Calculated properties

HSE06 ΔSCF on r²SCAN geometries run on InGaZnO4 [P2/m], oxygen–zinc divacancy (V_O–V_Zn), Ga and Zn ordered in rows, charge 0, on the O site with 2 Ga at 1.88 to 2.15 Å and 2 Zn at 1.97 Å, atom: O with 2 Ga at 1.83 Å and 1 Zn at 2.14 Å, 2.1 Å from the defect (remark: such values missed their lab check) finished: O 1s XPS chemical shift vs. the equivalent site in the defect-free crystal = -0.92 eV, O 1s core-level shift with respect to the site-averaged pristine bulk value = -0.65 eV